DFT results

r2SCAN predicts that Mg2Si3 (Pnnm, No. 58) has a calculated band gap of 0.00 eV. HISS predicts that ZrY2N3 (I4/mmm, No. 139) has a calculated band gap of 0.00 eV. HSE06 predicts that AuNbTi2 (P4/mmm, No. 123) (with the lattice vectors of Zr2NbAu) has a calculated band gap of 0.00 eV. HSE06 gives MoTa2 (P4/nmm, No. 129) a calculated band gap of 0.00 eV. HSE03 gives GaBP2 (R3m) (+3% uniaxial strain along [1-100]) a calculated band gap of 0.86 eV. HISS predicts that SnSi4 (I-4m2, No. 119) has a calculated band gap of 0.97 eV. HISS predicts that Pt2CaBaN2 (P-4m2, No. 115) has a calculated band gap of 0.00 eV. HSE06 predicts that WCr3Sb8 (P422, No. 89) (-3.6% equibiaxial strain in (110), other strain components zero) has a calculated band gap of 0.00 eV. PBEsol predicts that Cu4LiRh (F-43m, No. 216) has a calculated band gap of 0.00 eV. LDA predicts that SnCuNb (P6_3/mmc, No. 194) has a calculated band gap of 0.00 eV. HSE06 predicts that L12 MnNi3 (Pm-3m) (+2% uniaxial strain along [110], other dimensions held) has a calculated band gap of 0.00 eV. In experiments on unstrained MnNi3 (ordered fcc, Pm-3m), the band gap is 0 eV (metallic, no gap). HSE06 predicts that Hf4ZnSnC2 (P-6m2) has a calculated band gap of 0.00 eV. WC gives Cd2Pd (I4/mcm, No. 140) a calculated band gap of 0.00 eV. vdW-DF3-opt1 gives Sn2RuIrCa (I-4m2, No. 119) a calculated band gap of 0.00 eV. HSE06 gives SnAgCuBeTe4 (I-4, No. 82) a calculated band gap of 0.82 eV. HSE06 gives IrSr2H5 (I4mm, No. 107) (+3.6% axial strain along [001] at fixed cross-section) a calculated band gap of 1.25 eV. HSE06+D3(BJ) gives 2H-tantalum disulphide ((0001)-plane biaxial strain: +3%) a calculated band gap of 0.00 eV. LDA gives Au3Sc4 (R-3m, No. 166) a calculated band gap of 0.00 eV. r2SCANh gives Mg2SnSiN4 (I-42m) (-4.5% uniaxial strain along [100]) a calculated band gap of 2.61 eV. HISS gives LiH3N3C3O3Cl (R3m, No. 160) a calculated band gap of 7.15 eV. SCAN predicts that NbWPt2 (Pmmm) has a calculated band gap of 0.00 eV. N12-SX predicts that IrBa2H5 (I4mm, No. 107) has a calculated band gap of 0.77 eV. LDA (VWN) predicts that W2Nb2CN (I-4m2, No. 119) has a calculated band gap of 0.00 eV. HISS gives Ge3Ga3Sb3SeS2 (P31m, No. 157) (+2% axial strain along [11-20] at fixed cross-section) a calculated band gap of 1.05 eV. revTPSS gives MgCN2 (R-3m) a calculated band gap of 3.92 eV. r2SCAN gives GaPtCoTi (I-4m2, No. 119) (at a pressure of 8 GPa) a calculated band gap of 0.00 eV. PBEsol gives Ti2ScMgN (P4/mmm, No. 123) a calculated band gap of 0.00 eV. HSE06 predicts that CoPd3 (P4/mmm) (+1% biaxial strain in the (001) plane) has a calculated band gap of 0.00 eV. PBEsol+D3 gives Zn3SSe2 (I-4m2, No. 119) ((001)-plane biaxial strain: +1.6%) a calculated band gap of 1.50 eV. DSH predicts that KCd2InSe4 (I-42m) (+2% biaxial strain in the (001) plane) has a calculated band gap of 1.77 eV. HSE06 gives Zn4S3Se (P-4m2, No. 115) (at a pressure of 16 GPa) a calculated band gap of 3.60 eV. r2SCAN predicts that LaYSe4 (C2/m) has a calculated band gap of 1.84 eV.